Calculated properties

Compound & Symmetry & Functional & Cell volume per atom [Å^3/atom] \\
\hline
InAuMg & F$\bar{4}$3m & r2SCAN+SOC & 22.2 \\
Al$_{4}$SrBaS$_{8}$ & C222 & r2SCAN & 24.7 \\
KCs$_{2}$I$_{3}$ & P$\bar{3}$m1 & PBEsol & 51.2 \\
GaAuSr$_{4}$ & P4/mmm & PBEsol & 35.2 \\
Ni$_{2}$Sr$_{3}$BaH$_{8}$ & Amm2 & r2SCAN & 15.1 \\
Ti$_{5}$Se$_{4}$ & I4/m & PBEsol & 17.5 \\
PtTa & Pmma & r2SCAN & 16.2 \\
Cu$_{4}$Hf$_{3}$SiGe & P$\bar{6}$ & r2SCAN & 15.1 \\
BiSrCs & P4/nmm & HSE06 & 50.7 \\
Ca3TeC3 & P-6m2 & r2SCAN & 20.6 \\
V5MoMn4 & P4/mmm & MACE-MPA-0 (machine-learned potential) & 12.5 \\
Ta$_{2}$ZrN & P4/nmm & PET-OMat-S (machine-learned potential) & 15.5 \\
Ce$_{4}$N$_{2}$Se$_{3}$ & C2/c & PBEsol & 22.1 \\
ordered In$_{0.25}$Al$_{0.75}$P & Pmm2 & vdW-DF3-opt2 & 21.8 \\
GaRu$_{3}$Ti$_{2}$ & P$\bar{3}$m1 & r2SCAN & 14.1 \\
SnPdCaGe & Cmc2$_{1}$ & r2SCAN & 21.3 \\